Calculated properties

| Crystal | Symmetry | System | Method | Remark | Classical electron-capture energy barrier from the crossing of the configuration-coordinate curves, initial charge +3 [eV] | Eb (Marcus), electron capture, q = +3 [eV] |
|---|---|---|---|---|---|---|
| β-gallia | C2/m, no. 12 | substitutional molybdenum impurity at the gallium site, gallium site having 4 oxygen neighbours, mean distance 1.84 Å, excess of spin-up over spin-down worth 0 μB at charge +3 and 1 μB at charge +2, charge +2 relaxed to a metastable form | HISS | such barriers missed their lab check, and real ones can be far lower | 0.93 | 0.67 |